harmonic transition-state theory on RPBE//rev-vdW-DF2 predicts that CCCC(ads) → CCC(ads) + C(ads) on Mo(110) has a log10 k_fwd (s⁻¹) at 200 °C of -1.4, a log10 k_fwd (s⁻¹) at 300 °C of 1.1, a log10 k_fwd (s⁻¹) at 400 °C of 2.9 and a 300 °C reverse rate constant per site at unit coverages, log10(k/s⁻¹) of 1.3.

harmonic transition-state theory on optB88-vdW//rev-vdW-DF2 gives the surface reaction CH3C(CH2)CH2(ads) → tmm(ads) + H(ads) on Ru(10-15) (tmm: trimethylenemethane) (remark: the same calculation in rev-vdW-DF2 missed its lab check on barriers) a log10 k_fwd (s⁻¹) at 200 °C of 8.0, a log10 k_fwd (s⁻¹) at 300 °C of 8.8, a log10 k_fwd (s⁻¹) at 400 °C of 9.4 and a 300 °C reverse rate constant per site at unit coverages, log10(k/s⁻¹) of 6.4.

harmonic transition-state theory on r2SCAN+rVV10//rev-vdW-DF2 gives the dissociation of an adsorbed C6 chain into CCCCC* and C* on the Rh(111) surface (chain-C6: a chain of bare carbon atoms) (remark: the same calculation in rev-vdW-DF2 missed its lab check on barriers; the slab's lower magnetic state isn't used) a log10 k_fwd (s⁻¹) at 200 °C of 0.2, a log10 k_fwd (s⁻¹) at 300 °C of 2.2, a log10 k_fwd (s⁻¹) at 400 °C of 3.7 and a 300 °C reverse rate constant per site at unit coverages, log10(k/s⁻¹) of -0.4.

harmonic transition-state theory on RPBE//rev-vdW-DF2 gives CHC(O)O* → CC(O)O* + H* on Ir(211) (remark: the saddle has no imaginary mode on a rigid slab; the saddle is mainly another motion than the bond's breaking) a log10 k_fwd (s⁻¹) at 200 °C of 7.3, a log10 k_fwd (s⁻¹) at 300 °C of 8.3, a log10 k_fwd (s⁻¹) at 400 °C of 9.1 and a 300 °C reverse rate constant per site at unit coverages, log10(k/s⁻¹) of 1.5.